Relaxed structures from a DFT study of the reaction SiH2Cl2(g) → SiH2Cl* + Cl* (dissociative adsorption; SiH2Cl goes to the N atom and Cl to the In atom) at two bonded surface atoms (bare In and bare N) on clean InN(10-10)

They can include metastable forms and reference structures, such as a clean host or a free molecule. Learned potentials proposed many of the starting structures, and made any amorphous part.

A slab (Cl2H18In48N48Si), relaxed in r2SCAN+rVV10 with the first 48 atoms held:
117
Lattice="14.1508 0 0 0 11.4112 0 0 0 27.5" pbc="T T F"
H 0 5.147 6
H 3.538 5.147 6
H 7.075 5.147 6
H 10.613 5.147 6
H 0 10.852 6
H 3.538 10.852 6
H 7.075 10.852 6
H 10.613 10.852 6
H 0 2.487 6.701
H 3.538 2.487 6.701
H 7.075 2.487 6.701
H 10.613 2.487 6.701
H 0 8.193 6.701
H 3.538 8.193 6.701
H 7.075 8.193 6.701
H 10.613 8.193 6.701
In 0 0 7.658
In 3.538 0 7.658
In 7.075 0 7.658
In 10.613 0 7.658
N 0 2.165 7.658
N 3.538 2.165 7.658
N 7.075 2.165 7.658
N 10.613 2.165 7.658
In 0 5.706 7.658
In 3.538 5.706 7.658
In 7.075 5.706 7.658
In 10.613 5.706 7.658
N 0 7.87 7.658
N 3.538 7.87 7.658
N 7.075 7.87 7.658
N 10.613 7.87 7.658
In 1.769 2.853 8.68
In 5.307 2.853 8.68
In 8.844 2.853 8.68
In 12.382 2.853 8.68
N 1.769 5.018 8.68
N 5.307 5.018 8.68
N 8.844 5.018 8.68
N 12.382 5.018 8.68
In 1.769 8.558 8.68
In 5.307 8.558 8.68
In 8.844 8.558 8.68
In 12.382 8.558 8.68
N 1.769 10.723 8.68
N 5.307 10.723 8.68
N 8.844 10.723 8.68
N 12.382 10.723 8.68
N 1.777 2.129 10.704
N 5.309 2.131 10.696
N 8.832 2.13 10.709
N 12.383 2.131 10.707
In 1.76 5.656 10.729
In 5.309 5.655 10.731
In 8.85 5.656 10.731
In 12.382 5.652 10.737
N 1.766 7.84 10.7
N 5.31 7.84 10.705
N 8.841 7.841 10.705
N 12.38 7.834 10.704
In 1.774 11.367 10.738
In 5.309 11.375 10.725
In 8.838 11.366 10.742
In 12.387 11.363 10.738
In 0.007 2.84 11.703
In 3.554 2.846 11.712
In 7.057 2.844 11.727
In 10.606 2.843 11.699
N 3.532 4.997 11.729
N 7.081 4.996 11.738
In 3.538 8.549 11.686
In 10.611 8.548 11.699
In 7.074 8.552 11.703
In 14.148 8.55 11.696
N 10.614 4.998 11.763
N 14.149 4.995 11.763
N 0.009 10.704 11.774
N 3.559 10.705 11.786
N 7.054 10.708 11.796
N 10.612 10.702 11.761
N 3.491 7.802 13.743
In 3.515 0.005 13.848
N 0.006 2.108 13.79
N 3.576 2.14 13.771
N 7.028 2.138 13.798
N 10.614 2.112 13.784
In 3.52 5.623 13.836
In 7.092 5.624 13.847
N 7.112 7.807 13.773
N 10.608 7.813 13.785
N 14.148 7.812 13.779
In 7.1 0 13.869
In 0.002 5.652 13.881
In 10.61 5.652 13.883
In 0.008 11.369 13.894
In 10.628 11.373 13.873
In 1.755 8.701 14.544
In 1.792 2.973 14.562
In 8.827 2.968 14.562
In 12.385 2.995 14.552
In 5.294 8.388 14.606
In 8.855 8.708 14.565
In 12.379 8.69 14.55
In 5.296 3.008 14.8
N 1.766 4.999 14.811
N 8.848 4.993 14.812
N 12.382 5.016 14.821
N 5.304 5.089 14.779
N 5.306 10.609 14.843
N 1.797 10.722 14.836
N 8.846 10.732 14.802
N 12.388 10.711 14.821
Si 5.204 10.401 16.535
H 5.086 8.773 16.57
Cl 5.129 1.825 16.922
H 3.982 10.69 17.295
Cl 6.917 10.469 17.645
